DFT results

Compound & Space group & Case & Theory & Result \\
\hline
ZrVO4 & C2/m & at 300 K & r2SCAN+U & third-order force as a percentage of the second-order force for classical thermal displacements 15; % of heat-carrying phonon scattering from 4ph processes 12; percentage contribution of tunneling to thermal conductivity 8 \\
LaTiSbO6 & P312 & - & r²SCAN & root-mean-square displacement of La along one axis at 298 K 0.087 Å; root-mean-square displacement of Ti along one axis at 298 K 0.076 Å; root-mean-square displacement of Sb along one axis at 298 K 0.067 Å; root-mean-square displacement of O along one axis at 298 K 0.089 Å \\